ordered In0.8Al0.2N (space group Cm) by SG4 -> volume 14 Å³ per atom
NaUS4 (space group R-3m) by MS-PBEl -> density of states within about 0.2 eV of the Fermi level 0.765 states/eV per atom
Fe7Au9 (space group I4/mmm) by EAM (force field) (remark: not the ground state; doubtful: it relaxed to a cell whose proportions differ from the given one's by over 8%) -> bulk modulus 168 GPa
C26H34N4 (space group P-1) by SCC-DFTB+LJ (tight binding) (remark: doubtful) -> hole mass (harmonic mean over directions) 5.957 m_e